| formula | space group | system | method | remark | result |
|---|---|---|---|---|---|
| stannite-type CuMn2InSe4 | - | uniaxial strain ∥ [110]: +1%, transverse dimensions constant | DFT-PBEsol | - | directionally averaged hole effective mass (harmonic mean) 2.716 m_0; maximum spin magnetic moment on a single atom 4.022 Bohr magnetons; E_strained − E_unstrained 0.606 meV/atom; applied uniaxial stress (σ > 0 for tension) 0.827 GPa |
| La2STeH2 | No. 164 | under uniaxial strain of +1% in the [1-100] direction | DFT (r2SCAN) | - | directionally averaged hole effective mass (harmonic mean) 0.750 m_0; E_strained − E_unstrained 0.777 meV/atom; applied uniaxial stress (σ > 0 for tension) 1.302 GPa |
| magnesium tungsten nitride MgWN2 | No. 194 | +2% (0001) biaxial strain | DFT-PBEsol | - | directionally averaged hole effective mass (harmonic mean) 0.351 m_0; E_strained − E_unstrained 16.32 meV/atom; mean in-plane normal stress in the tension-positive convention 13.76 GPa |
| PN2Cl5 | P1 | - | rev-vdW-DF2 | doubtful | directionally averaged hole effective mass (harmonic mean) 5.493 m_0 |
| C9H11NS3 | No. 1 | - | TASK | - | directionally averaged hole effective mass (harmonic mean) 3.448 m_0 |
| FrCrSe2 | R-3m | - | hybrid DFT (HSE06) | - | directionally averaged hole effective mass (harmonic mean) 0.480 m_0; Hill shear modulus 28.88 GPa; VRH Young's modulus 71.35 GPa; C11 88.23 GPa; C12 20.97 GPa; C13 23.80 GPa |
| ZnN6 | C2 | +1.6% biaxial strain in the (010) plane | DFT-PBEsol | - | directionally averaged hole effective mass (harmonic mean) 1.834 m_0; E_strained − E_unstrained 0.314 meV/atom; mean in-plane normal stress in the tension-positive convention 0.435 GPa |
| AuBSe2 | No. 122 | - | hybrid DFT (HSE06) | doubtful | directionally averaged hole effective mass (harmonic mean) 0.544 m_0 |
| sulvanite-type Cu3TaS4 | P-43m | - | DFT-PBEsol | - | directionally averaged hole effective mass (harmonic mean) 0.763 m_0 |
| C5H12Cl2N2Pd | No. 19 | at 4.5 GPa | hybrid DFT (HSE06) | doubtful | directionally averaged hole effective mass (harmonic mean) 4.550 m_0 |
| cadmium aluminum oxide CdAl2O4 | No. 74 | +1.5% (001) biaxial strain | DFT (r2SCAN) | - | directionally averaged hole effective mass (harmonic mean) 1.111 m_0; E_strained − E_unstrained 3.947 meV/atom; mean in-plane normal stress in the tension-positive convention 3.895 GPa |
| cesium palladium fluoride Cs2PdF6 | No. 225 | - | vdW-DF | doubtful | directionally averaged hole effective mass (harmonic mean) 5.046 m_0 |
| Hf2TeSe6 | P-31m | - | DFT (LDA) | - | directionally averaged hole effective mass (harmonic mean) 0.479 m_0 |
| lead magnesium oxide PbMg2O3 | No. 71 | - | DFT (r2SCAN) | - | directionally averaged hole effective mass (harmonic mean) 0.474 m_0 |
| Cs2Rb2AgAuP2 | No. 5 | strained +2.4% in shear between [010] and [100] | DFT (r2SCAN) | - | directionally averaged hole effective mass (harmonic mean) 1.717 m_0; E_strained − E_unstrained 0.189 meV/atom; shearing stress 0.072 GPa |
| HgB2GeO6 | R-3 | -2.25% biaxial strain in the (11-20) plane | DFT-PBEsol | - | directionally averaged hole effective mass (harmonic mean) 1.738 m_0; E_strained − E_unstrained 8.434 meV/atom; mean in-plane normal stress in the tension-positive convention -6.129 GPa |